With rev-vdW-DF2 on r2SCAN+rVV10 geometries, we obtain for one Xe atom in a-C:H (36 at.% H, C₉₆H₅₄) (at the diffusion bottleneck of one model cell, within a ring of 17 carbon atoms, centred 1.47 Å from the nearest atom of the undistorted glass, with a closest contact of 2.27 Å between Xe and H) (remark: not checked against measurements; the glass is a bond-switching model) a bottleneck energy of the easiest permeation path through the glass, relative to the permeant in vacuum of 4.41 eV and a migration barrier from the lowest-energy site to the highest saddle point on the most favorable path through the glass of 3.81 eV.
With PBE0-D3(BJ) on r2SCAN+rVV10 geometries, we obtain for one Ne atom in Al₂O₃ in non-crystalline form (passing through a ring of 4 Al and 4 O at one periodic cell's bottleneck, centred 1.62 Å from the nearest atom of the undisturbed structure, closest contact 2.19 Å between Ne of the gas and O of the glass) (remark: not checked against measurements; a learned potential made the glass; bonds of the glass change) a bottleneck energy of the easiest permeation path through the glass, relative to the permeant in vacuum of 2.96 eV and a migration barrier from the lowest-energy site to the highest saddle point on the most favorable path through the glass of 2.57 eV.
Calculations on one Ar atom in organosilicate glass (SiCOH) with two methyl groups to three Si (modelled as Si27C18O45H54) (at one cell's bottleneck, centred 1.71 Å from the nearest atom of the undisturbed glass, closest contact Ar to H 2.58 Å) with r2SCAN on r2SCAN+rVV10 geometries (remark: not checked against measurements; the glass is a bond-switching model) yield a bottleneck energy of the easiest permeation path through the glass, relative to the permeant in vacuum of 0.13 eV and a migration barrier from the lowest-energy site to the highest saddle point on the most favorable path through the glass of 0.19 eV.
With PBE0-D3(BJ) on r2SCAN+rVV10 geometries, we obtain for one HCl molecule in low-density amorphous SiO₂ network (passing through a ring of 8 Si and 8 O at one periodic cell's bottleneck, centred 2.35 Å from the nearest atom of the undisturbed structure, closest contact 1.83 Å between H of the gas and O of the glass) (remark: not checked against measurements; the glass is a bond-switching model; the top is approximate, as no saddle converged) a bottleneck energy of the easiest permeation path through the glass, relative to the permeant in vacuum of 0.69 eV and a migration barrier from the lowest-energy site to the highest saddle point on the most favorable path through the glass of 1.10 eV.
With r2SCAN on r2SCAN+rVV10 geometries, we obtain for one H2 molecule in hydrogenated amorphous silicon, with 10% H (modelled as H12Si108) (at one cell's bottleneck, in a ring of 8 Si atoms, centred 1.19 Å from the nearest atom of the undisturbed glass, closest contact H to H 1.62 Å) (remark: not checked against measurements; a learned potential made the glass; for the intact gas, which may also react with the glass) a bottleneck energy of the easiest permeation path through the glass, relative to the permeant in vacuum of 1.58 eV and a migration barrier from the lowest-energy site to the highest saddle point on the most favorable path through the glass of 1.62 eV.
Calculations on one CO2 molecule in a-SiOCN (11 at.% H, Si₄₀O₄₀N₁₈C₁₀H₁₄ supercell) with r2SCAN+rVV10 (remark: not checked against measurements; the glass is a bond-switching model; for the intact gas, which may also react with the glass) yield a median permeation activation energy EP (5 cells, maximum along the most favorable pathway through the glass, measured from the free gas) of 0.58 eV, a permeation activation energy EP including zero-point energy (highest point of the easiest path across the glass, gas-phase reference, 5-cell median) of 0.62 eV, an energy barrier for diffusion along the easiest path through the glass (highest point minus lowest-energy site, median of 5 supercells) of 1.12 eV and a ZPE-corrected diffusion barrier (highest point on the lowest-barrier path through the glass, relative to the most stable site, median of 5 cells) of 1.14 eV.
With PBE0-D3(BJ) on r2SCAN+rVV10 geometries, we obtain for one Kr atom in a-SiCN:H with 21 at.% H (modeled as Si₄₆N₃₂C₂₆H₂₈) (remark: not checked against measurements; the glass is a bond-switching model) a median permeation activation energy EP (5 cells, maximum along the most favorable pathway through the glass, measured from the free gas) of 3.23 eV.
Calculations on one NO molecule in Si₄O₅N₂ in non-crystalline form (within a ring of 7 Si, 2 N and 5 O at a single cell's bottleneck, centred 1.81 Å from the nearest atom of the undeformed glass, tightest contact 2.17 Å from N to O) with rev-vdW-DF2 on r2SCAN+rVV10 geometries (remark: not checked against measurements; a learned potential made the glass; the search can miss sites where the gas takes an electron or reacts) yield a bottleneck energy of the easiest permeation path through the glass, relative to the permeant in vacuum of 2.21 eV and a migration barrier from the lowest-energy site to the highest saddle point on the most favorable path through the glass of 2.45 eV.
Calculations on one Kr atom in a-SiBCN (8 at.% H, Si₂₈B₂₄N₅₄C₈H₁₀ supercell) (bottleneck in one amorphous cell, ringed by 4 Si, 3 B and 7 N atoms, centred 1.6 Å from the closest atom of the unperturbed matrix, shortest contact d(Kr–B) = 2.17 Å) with PBE0-D3(BJ) on r2SCAN+rVV10 geometries (remark: not checked against measurements; the glass is a bond-switching model) yield a bottleneck energy of the easiest permeation path through the glass, relative to the permeant in vacuum of 5.55 eV and a migration barrier from the lowest-energy site to the highest saddle point on the most favorable path through the glass of 5.61 eV.
With PBE0-D3(BJ) on r2SCAN+rVV10 geometries, we obtain for one CO molecule in a-SiOC (9 at.% C, H-free, Si₄₂C₁₀O₆₄ supercell) (within a ring of 10 Si, 1 C and 9 O at a single cell's bottleneck, centred 2.35 Å from the nearest atom of the undeformed glass, tightest contact 2.55 Å from C to O) (remark: not checked against measurements; the glass is a bond-switching model; for the intact gas, which may also react with the glass) a bottleneck energy of the easiest permeation path through the glass, relative to the permeant in vacuum of 0.49 eV and a migration barrier from the lowest-energy site to the highest saddle point on the most favorable path through the glass of 0.84 eV.
With r2SCAN+rVV10, we obtain for one triplet O2 molecule in organosilicate glass (SiCOH) with CH3/Si = 1/3 (Si₃₀C₁₀O₅₅H₃₀ model) (at the limiting constriction of one model cell, a ring with 8 Si and 8 O, centered 1.38 Å from the closest atom of the gas-free glass, tightest contact O–H at 2.36 Å) (remark: not checked against measurements; the glass is a bond-switching model; the search can miss sites where the gas takes an electron or reacts) a bottleneck energy of the easiest permeation path through the glass, relative to the permeant in vacuum of 0.41 eV, a migration barrier from the lowest-energy site to the highest saddle point on the most favorable path through the glass of 0.67 eV and a ZPVE contribution to the permeation energy barrier of 0.04 eV.
With rev-vdW-DF2 on r2SCAN+rVV10 geometries, we obtain for one H2 molecule in TiO₂ in non-crystalline form (passing through a ring of 5 Ti and 5 O at one periodic cell's bottleneck, centred 1.83 Å from the nearest atom of the undisturbed structure, closest contact 1.97 Å between H of the gas and O of the glass) (remark: not checked against measurements; a learned potential made the glass; for the intact gas, which may also react with the glass) a bottleneck energy of the easiest permeation path through the glass, relative to the permeant in vacuum of 1.58 eV and a migration barrier from the lowest-energy site to the highest saddle point on the most favorable path through the glass of 1.33 eV.
With rev-vdW-DF2 on r2SCAN+rVV10 geometries, we obtain for one H2 molecule in amorphous Si3N4 (at one cell's bottleneck, centred 1.76 Å from the nearest atom of the undisturbed glass, closest contact H to N 1.89 Å) (remark: not checked against measurements; a learned potential made the glass; for the intact gas, which may also react with the glass; the gas reacts beyond the saddle) a bottleneck energy of the easiest permeation path through the glass, relative to the permeant in vacuum of 2.72 eV and a migration barrier from the lowest-energy site to the highest saddle point on the most favorable path through the glass of 2.67 eV.
With r2SCAN+rVV10, we obtain for one H2O molecule in borophosphosilicate glass (Si₂₈B₆P₄O₇₅, B:P:Si = 3:2:14) (at the bottleneck of one simulation cell, in a ring of 6 Si, 1 B, 1 P and 8 O atoms, centered 2.13 Å from the nearest atom of the unperturbed glass, shortest contact H–O 1.77 Å) (remark: not checked against measurements; the glass is a bond-switching model; a lower path may be missing) a bottleneck energy of the easiest permeation path through the glass, relative to the permeant in vacuum of -0.03 eV, a migration barrier from the lowest-energy site to the highest saddle point on the most favorable path through the glass of 0.95 eV and a ZPVE contribution to the permeation energy barrier of 0.12 eV.
With PBE0-D3(BJ) on r2SCAN+rVV10 geometries, we obtain for one Ar atom in amorphous GeS2 (at one cell's bottleneck, centred 2.53 Å from the nearest atom of the undisturbed glass, closest contact Ar to S 3.02 Å) (remark: not checked against measurements; a learned potential made the glass; the top is approximate, as no saddle converged) a bottleneck energy of the easiest permeation path through the glass, relative to the permeant in vacuum of 0.48 eV and a migration barrier from the lowest-energy site to the highest saddle point on the most favorable path through the glass of 0.71 eV.
Calculations on one NH3 molecule in hydrogenated amorphous silicon carbide (a-SiC:H, 42 at.% H, Si₄₀C₄₄H₆₀ cell) with r2SCAN+rVV10 (remark: not checked against measurements; the glass is a bond-switching model; in some cells a lower path may be missing) yield a median permeation activation energy EP (5 cells, maximum along the most favorable pathway through the glass, measured from the free gas) of 1.23 eV, a permeation activation energy EP including zero-point energy (highest point of the easiest path across the glass, gas-phase reference, 5-cell median) of 1.38 eV, an energy barrier for diffusion along the easiest path through the glass (highest point minus lowest-energy site, median of 5 supercells) of 1.74 eV and a ZPE-corrected diffusion barrier (highest point on the lowest-barrier path through the glass, relative to the most stable site, median of 5 cells) of 1.85 eV.
With PBE0-D3(BJ) on r2SCAN+rVV10 geometries, we obtain for one N2 molecule in amorphous silicon oxyfluoride (SiOF) whose F atomic fraction is 7% (represented by Si₃₆F₈O₆₈) (closest guest–host pair N···F at 2.69 Å, in one cell's bottleneck centred 2.49 Å from the nearest atom of the glass without the guest) (remark: not checked against measurements; the glass is a bond-switching model) a bottleneck energy of the easiest permeation path through the glass, relative to the permeant in vacuum of 0.19 eV and a migration barrier from the lowest-energy site to the highest saddle point on the most favorable path through the glass of 0.43 eV.
Calculations on one He atom in trigonally bonded (sp²) a-BN (in one cell's bottleneck window, ringed by 8 boron and 8 nitrogen atoms, centered 2.03 Å from the nearest atom of the unperturbed matrix, closest approach 2.17 Å between helium and boron) with rev-vdW-DF2 on r2SCAN+rVV10 geometries (remark: not checked against measurements; the glass is a bond-switching model) yield a bottleneck energy of the easiest permeation path through the glass, relative to the permeant in vacuum of 0.44 eV and a migration barrier from the lowest-energy site to the highest saddle point on the most favorable path through the glass of 0.46 eV.
With rev-vdW-DF2 on r2SCAN+rVV10 geometries, we obtain for one NH3 molecule in a-SiCN:H with 39 at.% H (modeled as Si₃₆N₂₂C₂₈H₅₄) (closest guest–host pair N···H at 2.02 Å, in one cell's bottleneck centred 1.9 Å from the nearest atom of the glass without the guest) (remark: not checked against measurements; the glass is a bond-switching model) a bottleneck energy of the easiest permeation path through the glass, relative to the permeant in vacuum of 0.30 eV and a migration barrier from the lowest-energy site to the highest saddle point on the most favorable path through the glass of 0.85 eV.
Calculations on one H2O molecule in Al₂SiO₅ in non-crystalline form (in the ring of 6 Al, 3 Si and 9 O forming one cell's limiting constriction, whose centre lies 1.45 Å from the nearest atom of the undistorted network, shortest contact 1.65 Å for H···O) with rev-vdW-DF2 on r2SCAN+rVV10 geometries (remark: not checked against measurements; a learned potential made the glass; bonds of the glass change; for the intact gas, which may also react with the glass; one of the path's saddles is unconfirmed, so the barrier may be too low; a lower path may be missing) yield a bottleneck energy of the easiest permeation path through the glass, relative to the permeant in vacuum of 0.97 eV and a migration barrier from the lowest-energy site to the highest saddle point on the most favorable path through the glass of 2.07 eV.
With PBE0-D3(BJ) on r2SCAN+rVV10 geometries, we obtain for one Kr atom in AlN in non-crystalline form (in one cell's bottleneck window, ringed by 5 aluminum and 5 nitrogen atoms, centered 1.48 Å from the nearest atom of the unperturbed matrix, closest approach 2.50 Å between krypton and aluminum) (remark: not checked against measurements; a learned potential made the glass; bonds of the glass change; a lower path may be missing) a bottleneck energy of the easiest permeation path through the glass, relative to the permeant in vacuum of 8.04 eV and a migration barrier from the lowest-energy site to the highest saddle point on the most favorable path through the glass of 5.89 eV.
Calculations on one Ar atom in amorphous SiO₂ (OH/Si = 1/6, modeled as Si₃₆O₇₅H₆) (bottleneck of one cell, ring atoms: 10 Si and 10 O, center to nearest atom of unperturbed glass: 0.64 Å, shortest contact: 2.32 Å for Ar–H) with rev-vdW-DF2 on r2SCAN+rVV10 geometries (remark: not checked against measurements; the glass is a bond-switching model) yield a bottleneck energy of the easiest permeation path through the glass, relative to the permeant in vacuum of 1.81 eV and a migration barrier from the lowest-energy site to the highest saddle point on the most favorable path through the glass of 2.05 eV.
With r2SCAN on r2SCAN+rVV10 geometries, we obtain for one HF molecule in CH₂-bridged OSG (SiCOH) with CH₂ at 25% of the bridging sites (modeled as Si₃₂C₁₆O₄₈H₃₂) (in the ring of 7 Si, 1 C and 6 O forming one cell's limiting constriction, whose centre lies 2 Å from the nearest atom of the undistorted network, shortest contact 1.45 Å for H···O) (remark: not checked against measurements; the glass is a bond-switching model) a bottleneck energy of the easiest permeation path through the glass, relative to the permeant in vacuum of 0.33 eV and a migration barrier from the lowest-energy site to the highest saddle point on the most favorable path through the glass of 0.78 eV.
With r2SCAN on r2SCAN+rVV10 geometries, we obtain for one H2O molecule in amorphous SiOₓ with x = 1.75 (modelled as Si40O70) (at one cell's bottleneck, in a ring of 8 Si and 7 O atoms, centred 2.43 Å from the nearest atom of the undisturbed glass, closest contact H to O 1.85 Å) (remark: not checked against measurements; the glass is a bond-switching model) a bottleneck energy of the easiest permeation path through the glass, relative to the permeant in vacuum of 0.12 eV and a migration barrier from the lowest-energy site to the highest saddle point on the most favorable path through the glass of 0.54 eV.